ordered NiGe0.5Si0.5 (#4); PBE+rVV10L; DOS within ~0.2 eV of E_F 0.359 states/eV per atom
ordered Ga0.5Al0.5Bi (#156), (0001) biaxial strain, ε = +2%; WC (remark: doubtful); DOS within ~0.2 eV of E_F 0.053 states/eV per atom
HfW2N3 (#164); DFT (PBE); DOS within ~0.2 eV of E_F 0.389 states/eV per atom
TaSn2Te6 (#164); r2SCAN+rVV10; DOS within ~0.2 eV of E_F 0.594 states/eV per atom
collapsed tetragonal Ca122, (110) biaxial strain, ε = -1.6%; WC; DOS within ~0.2 eV of E_F 0.485 states/eV per atom
ZnAuAg2 (#25); DFT (PBE); DOS within ~0.2 eV of E_F 0.272 states/eV per atom
rutile tungsten dioxide (#136); DFT (LDA); DOS within ~0.2 eV of E_F 0.261 states/eV per atom; energy difference ΔE with respect to the P63/mmc phase 14.83 meV per atom
Pd3Sn (#187), (0001) biaxial strain, ε = -1.2%; DFT (PBE); DOS within ~0.2 eV of E_F 0.810 states/eV per atom; Fermi-surface average of v_F 3.368 10⁵ m/s; energy relative to the unstrained structure 1.773 meV per atom; half-trace of the in-plane stress tensor (compression negative) -1.096 GPa
TaVN2 (#156), under an applied pressure of 3 GPa; DFT (PBEsol); DOS within ~0.2 eV of E_F 0.402 states/eV per atom; Fermi-surface average of v_F 2.645 10⁵ m/s
Hf3VC4 (#221); DFT (r2SCAN); DOS within ~0.2 eV of E_F 0.298 states/eV per atom; G_Hill 196.4 GPa; polycrystalline Young's modulus (Hill) 470.2 GPa; elastic stiffness coefficient c11 538.0 GPa; elastic stiffness coefficient c12 119.2 GPa; elastic stiffness coefficient c44 188.2 GPa
Pb2ZrNbO6 (#123), (001) biaxial strain, ε = +2%; DFT (r2SCAN); DOS within ~0.2 eV of E_F 0.464 states/eV per atom; half-trace of the in-plane stress tensor (compression negative) 6.526 GPa
indium (#139); DFT (r2SCAN); DOS within ~0.2 eV of E_F 0.423 states/eV per atom; Fermi-surface average of v_F 15.75 10⁵ m/s
TaSiC2 (#160); DFT (r2SCAN); DOS within ~0.2 eV of E_F 0.367 states/eV per atom; Fermi-surface average of v_F 3.716 10⁵ m/s
L21 CuNi2Sn; TPSS; DOS within ~0.2 eV of E_F 0.556 states/eV per atom; Fermi-surface average of v_F 6.138 10⁵ m/s
ordered PbGe0.5Sn0.5 (#156), under an applied pressure of 1 GPa; DFT (PBE); DOS within ~0.2 eV of E_F 0.398 states/eV per atom
TiTaVSi6 (P2), +3% uniaxial strain along [010]; revTPSS; DOS within ~0.2 eV of E_F 0.322 states/eV per atom
SbBP2 (P3m1); DFT (r2SCAN); DOS within ~0.2 eV of E_F 0.200 states/eV per atom; Fermi-surface average of v_F 3.714 10⁵ m/s
Fe2PCl, atomically thin sheet, uniaxial Δa/a_0 = +0.5%, with a the shortest lattice vector; DFT (PBEsol) (remark: doubtful: the cells may differ in a second way, such as a distortion that only some of them made, so their differences needn't come from the stated change); DOS within ~0.2 eV of E_F 0.709 states/eV per atom; spin polarization near the Fermi level -4.98 %; largest local magnetic moment (spin contribution) 2.134 Bohr magnetons; energy relative to the unstrained structure -1.066 meV per atom; uniaxial membrane stress (negative in compression) -1.244 N/m
Heusler FeCo2In (#225), (001) biaxial strain, ε = +1.5%; DFT (PBEsol) (remark: doubtful); DOS within ~0.2 eV of E_F 0.348 states/eV per atom; spin polarization near the Fermi level 21.20 %
SnSb2Te4 (#119), under an applied pressure of 4 GPa; DFT (PBE) (remark: doubtful); DOS within ~0.2 eV of E_F 0.229 states/eV per atom
LiIn (#221); DFT (PBEsol); DOS within ~0.2 eV of E_F 0.292 states/eV per atom; Fermi-surface average of v_F 12.38 10⁵ m/s
Ni3AgIn6 (#156), (11-20) biaxial strain, ε = -3.6%; DFT (PBEsol); DOS within ~0.2 eV of E_F 0.275 states/eV per atom; half-trace of the in-plane stress tensor (compression negative) -7.507 GPa
ordered Mg0.75Cd0.25 (#221), under uniaxial strain of +2.4% in the [001] direction, other dimensions fixed; DFT (PBEsol); DOS within ~0.2 eV of E_F 0.417 states/eV per atom; Fermi-surface average of v_F 10.38 10⁵ m/s; energy relative to the unstrained structure 2.521 meV per atom; uniaxial stress (tension positive) 1.397 GPa
Fe2CoNi (R3m); DFT (PBE); DOS within ~0.2 eV of E_F 1.151 states/eV per atom; Fermi-surface average of v_F 2.324 10⁵ m/s; spin polarization near the Fermi level -67.96 %; largest local magnetic moment (spin contribution) 2.548 Bohr magnetons